Calculated properties

## triclinic Ca₄Ge₅O₂₄Sr₄Ti₃ (space group P1)
r2SCAN results
volume: 11.0 Å³ per atom

## Ca3Y7Co9RuC10 (space group P2)
r2SCAN results
volume: 15.7 Å³ per atom

## BaTeO2(SO4) (space group P-421m)
r2SCAN results
volume: 16.9 Å³ per atom

## triclinic Bi₂CoTe₅ (space group P1̄)
r²SCAN+rVV10 results
volume: 30.9 Å³ per atom